Calculated properties

r²SCAN gives C in an interstitial position (C(i)) in kotulskite (PdTe) in P6_3/mmc, hexagonal an Eb of one added C atom of -4.11 eV, a ΔV on adding one C atom of 18.4 Å^3 and a change in total magnetization of the cell upon insertion of one C atom of 0.19 μ_B. r2SCAN+U gives Nd4NiMn3O12 in P-1, triclinic (remark: 4f moments left out) a largest site-resolved magnetic moment of 3.36 μ_B, a net magnetization of 0.65 T and a FM stabilisation energy against the most favourable competing order of 16 meV per magnetic atom.